We ran DFT (LDA) on the 8-formula-unit BaTiO3 perovskite supercell with 2 Ca substituted for Ba and 2 Hf for Ti (single quasi-random supercell, zero stress) (remark: not checked against measurements) and found that its energy of formation from the perovskites, 0.75 BaTiO3 + 0.25 CaHfO3 is 143.4 meV per formula unit.